DFT results

ωB97X-D3(BJ) predicts that gaseous YCl3(PMe3)⁺ (doublet, cation of: trichloro(trimethylphosphine)yttrium) has a q_Hirshfeld(Y) of 0.86 e, a Hirshfeld charge q(Cl) per atom of -0.22 e, a trimethylphosphine ligand Hirshfeld charge of 0.82 e, an Y Hirshfeld spin population of 0.05, a Hirshfeld spin density on each chlorine atom of 0.06 and a Hirshfeld spin population on the PMe3 ligand of 0.78.